DFT results

TiF3 (space group C2/c) was studied in r2SCAN+U+rVV10, where its density equals 3.38 g/cm³ and its energy above competing phases equals -171 meV/atom. Measurements on TiF3 (R-3c) find a density of 3 g/cm³ (powder). MgVO3 (space group Cmcm) was studied in r2SCAN+U (remark: the magnetic order is undecided), where its net moment equals 0.00 μB/atom. Sc3CuO (space group Cmcm) was studied in r²SCAN, where its bulk modulus equals 107 GPa. Dy3Co6Ge5 (space group Immm) was studied in r2SCAN+Gutzwiller (remark: 4f moments left out), where its mass enhancement by the Gutzwiller approximation equals 1.15 and its root-mean-square local moment along one axis by the Gutzwiller approximation, on the most magnetic site equals 1.378 μB. Sr2Pd3 (space group Cmce) was studied in r²SCAN, where its volume equals 23.4 Å³/atom. ThFeSi3 (space group I4mm) was studied in r²SCAN, where its density equals 7.48 g/cm³, its energy above competing phases equals 0 meV/atom, its cohesive energy equals 5.44 eV/atom and its states at Fermi level equals 0.37 per eV per atom. Within r²SCAN, MgMoO4 (space group P-1) is found to have an energy of formation of -2.49 eV/atom. Experiment gives MgMoO4 (C2/m) a formation enthalpy of -335.5 kcal/mol (298 K). anticotunnite Li2O was studied in AFQMC on cohesion (against r2SCAN), where its correction by AFQMC to the cohesive energy equals 0.07 eV per atom. Within r²SCAN, Nb2VC2 (space group R-3m) is found to have a shear modulus of 143 GPa and a Young's modulus of 360 GPa. Within r²SCAN, pyrochlore La2Hf2O7 is found to have a density of 7.93 g/cm³, an energy above competing phases of -70 meV/atom and a cohesive energy of 7.53 eV/atom. When it is measured, the density is 7.84 g/cm³ (pyrochlore). Within r²SCAN, CoGa4Al (space group I4/mcm) is found to have a volume of 15.3 Å³/atom. Sr2ZnReO6 (space group I4/m) was studied in r²SCAN, where its energy of formation equals -2.41 eV/atom. CaTeF6 (space group Fm-3m) was studied in r²SCAN, where its net moment equals 0.00 μB/atom. Within r²SCAN, α-MnSe is found to have a density of 5.58 g/cm³, an energy above competing phases of 40 meV/atom and a cohesive energy of 3.78 eV/atom. In experiments on it, the density is 5.45 g/cm³ (cubic, 298 K) and the cohesive energy is 680 kJ/mol (heats of formation). Within r²SCAN, the Rh3Ge (211) surface (space group I4/mcm) is found to have a work function of 4.74 eV. Within r²SCAN, LiNb2O5 (space group P1) is found to have an energy of formation of -2.74 eV/atom.